Simulation summary

Crystal  Case  Theory  Remark  Co 2p3/2 binding energy (referenced to the Fermi level, calibrated to one measured line) [eV]
bare Co(0001)  surface Co atom (bonded to 9 Co, and to Ti of the adsorbate; 0.2 Å below the adsorbate-free surface's top heavy atom) beside intact adsorbed TiCl4, coverage 1.19 per nm²  RPBE ΔSCF on r2SCAN+rVV10 geometries  its lab check passed, but had no case like this; its calibration, in a metal, may not carry over; about the mean of a spin-split line  778.46